Calculated properties

DFT (r2SCAN) run on SrZnOSe [Cmc2_1, No. 36] finished: field gradient Vzz (Sr) = 7.09 ×10²¹ V/m², field gradient's asymmetry (Sr) = 0.90, quadrupole coupling size (Sr) = 52.3 MHz, highest NQR line (Sr) = 8.11 MHz, field gradient Vzz (Zn) = -7.01 ×10²¹ V/m², field gradient's asymmetry (Zn) = 0.31
DFT (r2SCAN) run on KLi2SbS4 [I-42m, No. 121] finished: field gradient Vzz (K) = 0.44 ×10²¹ V/m², field gradient's asymmetry (K) = 0.00, quadrupole coupling size (K) = 0.639 MHz, highest NQR line (K) = 0.320 MHz, field gradient Vzz (Li) = 0.158 ×10²¹ V/m², field gradient's asymmetry (Li) = 0.00
DFT (r2SCAN) run on Ba3PdGa3 [Cmcm] finished: field gradient Vzz (Pd) = 13.9 ×10²¹ V/m², field gradient's asymmetry (Pd) = 0.66, quadrupole coupling size (Pd) = 222 MHz, highest NQR line (Pd) = 62.2 MHz
DFT (r2SCAN) run on HfTiAl [P6_3/mmc, No. 194] finished: field gradient Vzz (Hf) = -1.91 ×10²¹ V/m², field gradient's asymmetry (Hf) = 0.00, quadrupole coupling size (Hf) = 155 MHz, highest NQR line (Hf) = 33.3 MHz, field gradient Vzz (Ti) = 4.17 ×10²¹ V/m², field gradient's asymmetry (Ti) = 0.00
DFT (r2SCAN) run on CsBaHg4 [P6/mmm, No. 191] finished: field gradient Vzz (Cs) = -4.13 ×10²¹ V/m², field gradient's asymmetry (Cs) = 0.00, quadrupole coupling size (Cs) = 0.342 MHz, highest NQR line (Cs) = 0.073 MHz
DFT (r2SCAN) run on K2Os3O5Cl7 [C2/c, No. 15] finished: field gradient Vzz (K) = 1.22 ×10²¹ V/m², field gradient's asymmetry (K) = 0.64, quadrupole coupling size (K) = 1.78 MHz, highest NQR line (K) = 0.948 MHz
DFT (r2SCAN) run on Sr2CaNbO6 [P2_1/c, No. 14] finished: field gradient Vzz (Sr) = -3.93 ×10²¹ V/m², field gradient's asymmetry (Sr) = 0.20, quadrupole coupling size (Sr) = 29.0 MHz, highest NQR line (Sr) = 4.82 MHz, field gradient Vzz (Ca) = -1.24 ×10²¹ V/m², field gradient's asymmetry (Ca) = 0.66
r²SCAN+rVV10 run on Cs4SnO4 [P21/c] finished: field gradient Vzz (Sn) = 1.93 ×10²¹ V/m², field gradient's asymmetry (Sn) = 0.99
r²SCAN+U+rVV10 run on Pb2VCl6 [R-3, No. 148] finished: field gradient Vzz (Pb) = 5.54 ×10²¹ V/m², field gradient's asymmetry (Pb) = 0.00, field gradient Vzz (V) = -0.087 ×10²¹ V/m², field gradient's asymmetry (V) = 0.00, quadrupole coupling size (V) = 0.110 MHz, highest NQR line (V) = 0.023 MHz
DFT (r2SCAN) run on ordered Hf0.8Zr0.2C [I4/m, No. 87] finished: field gradient Vzz (Hf) = -0.93 ×10²¹ V/m², field gradient's asymmetry (Hf) = 0.14, quadrupole coupling size (Hf) = 75.5 MHz, highest NQR line (Hf) = 16.2 MHz, field gradient Vzz (Zr) = -0.74 ×10²¹ V/m², field gradient's asymmetry (Zr) = 0.00
DFT (r2SCAN) run on Sr2Zn2Sn3 [Cmcm, No. 63] finished: field gradient Vzz (Zn) = -2.85 ×10²¹ V/m², field gradient's asymmetry (Zn) = 0.51, quadrupole coupling size (Zn) = 8.41 MHz, highest NQR line (Zn) = 2.41 MHz
DFT (r2SCAN) run on HfTiRuRh [P4mm, No. 99] finished: field gradient Vzz (Rh) = -1.82 ×10²¹ V/m², field gradient's asymmetry (Rh) = 0.00
r²SCAN+rVV10 run on CaLaTe2 [R-3m, No. 166] finished: field gradient Vzz (Ca) = 0.05 ×10²¹ V/m², field gradient's asymmetry (Ca) = 0.00, quadrupole coupling size (Ca) = 0.049 MHz, highest NQR line (Ca) = 0.011 MHz, field gradient Vzz (La) = -0.88 ×10²¹ V/m², field gradient's asymmetry (La) = 0.00
r²SCAN+rVV10 run on ZrAt2Cl [Cmcm, No. 63] finished: field gradient Vzz (Zr) = -11.2 ×10²¹ V/m², field gradient's asymmetry (Zr) = 0.49, quadrupole coupling size (Zr) = 47.5 MHz, highest NQR line (Zr) = 13.7 MHz, field gradient Vzz (At) = 45.6 ×10²¹ V/m², field gradient's asymmetry (At) = 0.85
DFT (r2SCAN) run on La9In2Al [P4/mmm, No. 123] finished: field gradient Vzz (In) = 0.83 ×10²¹ V/m², field gradient's asymmetry (In) = 0.00, quadrupole coupling size (In) = 15.5 MHz, highest NQR line (In) = 2.58 MHz, field gradient Vzz (Al) = -0.27 ×10²¹ V/m², field gradient's asymmetry (Al) = 0.00
DFT (r2SCAN) run on Y2Au3Al4Ge [P-4m2, No. 115] finished: field gradient Vzz (Y) = 4.39 ×10²¹ V/m², field gradient's asymmetry (Y) = 0.55, field gradient Vzz (Ge) = -10.9 ×10²¹ V/m², field gradient's asymmetry (Ge) = 0.00, quadrupole coupling size (Ge) = 51.8 MHz, highest NQR line (Ge) = 8.63 MHz